First-principles data

r²SCAN+rVV10 run on K2SrCr2O8 (R-3m) finished: G-modulus = 23 GPa, E-modulus = 59 GPa
HSE run on Hg3S2Cl2 (C2/m) finished: computed bandgap = 3.07 eV [expt.: Hg3S2Cl2 (I213): band gap = 2.56 eV (indirect)]
r²SCAN with spin-orbit coupling, self-consistent run on FeNiPt2 (P4/mmm) finished: MCA constant K from self-consistent r2SCAN calculations = -2.63 MJ/m³, MCA energy per magnetic atom calculated self-consistently with r²SCAN = -0.444 meV
GGA-PBEsol run on UAsN (P4/nmm) finished: net magnetization = 0.53 μB per atom